* the aqueous conversion of [Sn(C6H5O7)(H2O)]⁻ (distorted seesaw, singlet, ligand bound by 1 alcohol O and 2 carboxyl O, protonated at carboxyl O) to [Sn(C6H5O7)]⁻ (trigonal pyramidal, singlet, ligand bound by 1 alcohol O and 2 carboxyl O, protonated at carboxyl O), balanced by liquid water; ligand, in any protonation state: citrate: PBE0-D3(BJ)/SMD//B3LYP-D4 with no outer waters (remark: not checked against measurements) standard free energy change ΔG° at 25 °C -10.7 kJ mol⁻¹
* aqueous conversion of [Bi(C2O4)(H2O)6]⁺ (square antiprismatic, singlet, ligand bound by 2 carboxyl O) to [Bi(C2O4)(H2O)4]⁺ (octahedral, singlet, ligand bound by 2 carboxyl O), balanced by liquid water; ligand, in any protonation state: oxalate: ωB97M-V/SMD//B3LYP-D4 with no outer waters (remark: not checked against measurements) standard free energy change ΔG° at 25 °C -3.4 kJ mol⁻¹